First-principles data

* Ge3Si (I-42d), (110) surface, 15.9 Å film, hydrogen-capped: HSE theoretical band gap 1.42 eV
* Ca2Cu3 (P-3m1), (10-10) surface, 10.6 Å film: r2SCAN+rVV10 work function 3.19 eV
* Fe2Al3 (I4/mmm), (001) surface, 14.2 Å film: WC theoretical band gap 0.00 eV
* MgZn5Ge3O12 (P1, No. 1): PBEsol+D3(BJ) (remark: doubtful) hole mass (harmonic mean over directions) 4.553 m_e
* TaMnPt2 (P4/mmm, No. 123), hafnium at the tantalum position, sublattice concentration 1/8: MACE-MPA-0 (machine-learned potential) substitution energy -0.99 eV
* In2AlSb3 (Pmmn), (001) surface, 10.5 Å film: GGA-PBEsol mean distance to the nearest neighbour 2.929 Å, distance between the film's outermost nuclei 8.882 Å, shortest distance between two atoms 2.894 Å
* Hf2Ta2AlC3 (P63/mmc, No. 194): MGGAC density of states within about 0.4 eV of the Fermi level 0.245 states/eV per atom
* La2Zn4InGa3 (P-4m2), neutral Zn interstitial, 30-atom cell: HSEsol density of states within about 0.4 eV of the Fermi level 0.214 states/eV per atom
* Rb3OI (11-20) surface (P63/mmc, No. 194), 11.6-Å-thick slab: GGA-PBEsol surface energy 0.12 J/m2
* AgAl6 (R-3m, No. 166), neutral aluminum vacancy defect (site 3 of 3), Ag-rich case, periodic cell with 28 atoms: GGA-PBEsol (remark: doubtful) formation energy 0.90 eV
* YbNi2As2 (Fmmm): MACE-MPA-0 (machine-learned potential) bulk modulus 103 GPa
* MnCuSn2S6 (Pm, No. 6): r2SCAN+rVV10 (remark: doubtful: it includes the strain energy of another functional's geometry) energy of mixing from CuSnS3 and MnSnS3 in the P21/m structure -24.29 meV/atom
* WTi3C4 (100) surface (I4/mmm, No. 139), 10.7-Å-thick slab: GGA-PBEsol density of states within about 0.2 eV of the Fermi level 0.296 states/eV per atom
* YAuBi2, slab cut parallel to the (101) plane, ~8 Å thick ({112} of the parent tetragonal lattice), outermost Bi replaced by P: HSE theoretical band gap 0.00 eV
* Zn4S3Se (Pmc21, No. 26), gallium at the zinc position (site 2 of 4), sublattice concentration 1/16: r²SCAN substitution energy 1.81 eV
* Pd2AuSn4 (10-11) surface (R-3m, No. 166), 11.2-Å-thick slab: HSE (remark: doubtful) work function 4.36 eV